First-principles data

- double perovskite cesium sodium iron chloride: r2SCAN+U+rVV10 zz component of the Cs electric-field-gradient tensor in its principal axis system 0.00 ×10²¹ V/m², zz component of the Na electric-field-gradient tensor in its principal axis system 0.00 ×10²¹ V/m², zz component of the Fe electric-field-gradient tensor in its principal axis system -0.018 ×10²¹ V/m², Fe quadrupolar asymmetry parameter η_Q 0.00, zz component of the Cl electric-field-gradient tensor in its principal axis system 11.1 ×10²¹ V/m², Cl quadrupolar asymmetry parameter η_Q 0.00
- CaPdZn (Pnma): r²SCAN zz component of the Ca electric-field-gradient tensor in its principal axis system 0.80 ×10²¹ V/m², Ca quadrupolar asymmetry parameter η_Q 0.28, absolute value of the nuclear quadrupole coupling constant of calcium 0.785 MHz, highest zero-field quadrupole resonance frequency of the Ca nuclei 0.167 MHz, zz component of the Pd electric-field-gradient tensor in its principal axis system 4.99 ×10²¹ V/m², Pd quadrupolar asymmetry parameter η_Q 0.66
- triclinic CdFe₃C₄O₁₂ (No. 1): r2SCAN+U zz component of the Cd electric-field-gradient tensor in its principal axis system -3.65 ×10²¹ V/m², Cd quadrupolar asymmetry parameter η_Q 0.08
- trigonal MoFeCl₆ (No. 163): r2SCAN+U+rVV10 zz component of the Cl electric-field-gradient tensor in its principal axis system -11.6 ×10²¹ V/m², Cl quadrupolar asymmetry parameter η_Q 0.36, absolute value of the nuclear quadrupole coupling constant of chlorine 22.9 MHz, highest zero-field quadrupole resonance frequency of the Cl nuclei 11.7 MHz